{"formula": "α-cristobalite SiO2(101) at a coverage of 4.9 OCH3 nm⁻²", "case": "band of the O-C stretch of CH3 bonded to O (mixed with the Si-O stretch of O bonded to C and Si; skeletal bend at Si bonded to four O; 8 modes per cell), cell area 1.6 nm²", "xc": "DFT-PBEsol", "average length of the stretching bonds [angstrom]": 1.422}
{"formula": "OH-terminated α-Al2O3(0001) with 15.3 bridging OH nm⁻²", "case": "band of the Si-O stretch of O bonded to two Al and Si (mixed with the skeletal bend at Si bonded to three C and O; one mode per cell) at the reacting site after the step O-H* + SiMe3Cl → O-SiMe3* + HCl, cell area 1.4 nm²", "xc": "r2SCAN+rVV10", "remark": "the product may have lower forms", "average length of the stretching bonds [angstrom]": 1.658, "axial component of the bond's Cartesian interatomic force constant [eV/Å²]": 21.5, "participation of the named motion in the band [%]": 39}
{"formula": "H-saturated Ge(100)-2×1 (two H per dimer, one on each Ge)", "case": "band of the N-C stretch of CH3 bonded to N (mixed with the C-C stretch of CH3 bonded to C; skeletal bend at Hf bonded to Ge and three N; the lower in wavenumber of 2 such; 3 modes per cell) at the reacting site after the step Ge-H* + Hf(NEtMe)4 → Ge-Hf(NEtMe)3* + HNEtMe, cell area 1.3 nm²", "xc": "rev-vdW-DF2", "remark": "the product may have lower forms", "average length of the stretching bonds [angstrom]": 1.458}
{"formula": "otherwise hydrogen-saturated 2×1 silicon (001) surface", "case": "band of the antisymmetric B-H stretch of BH2 bonded to two Si (one mode per cell) at the reacting site after the step B2H6(g) → BH3* + BH3(g) (at the two atoms of one dimer (bare Si and bare Si)), cell area 2.4 nm²", "xc": "DFT-PBEsol", "remark": "the product may have lower forms", "average length of the stretching bonds [angstrom]": 1.210}